First-principles data

## InP (F4̄3m), Si on P's site at the antiphase boundary on (110), after sliding sideways from the ideal structure, charge -1
r²SCAN results
remark: not checked against measurements; the reference site may not be converged
segregation energy (on the site nearest the fault plane, negative if bound): -0.540 eV

## GaN (P63mc), Ti on Ga's site at the prismatic stacking fault on (11-20), with a shift of 1/2[1-101], charge +1
r²SCAN results
remark: not checked against measurements
segregation energy (on the site nearest the fault plane, negative if bound): -0.094 eV
segregation energy (on the lowest site near the fault, negative if bound): -0.098 eV

## AlAs (F4̄3m), As vacancy at the intrinsic stacking fault on (111), charge +1
PBEsol on r2SCAN geometries results
remark: not checked against measurements
segregation energy (on the site nearest the fault plane, negative if bound, from the side of the polar fault on which the guest's energy is lower): -0.007 eV

## ZnO (P6₃mc), Be on Zn's site at the I1 stacking fault on (0001), charge 0
HSE06 on r2SCAN geometries results
remark: not checked against measurements
segregation energy (on the site nearest the fault plane, negative if bound): 0.025 eV
segregation energy (on the lowest site near the fault, negative if bound): 0.000 eV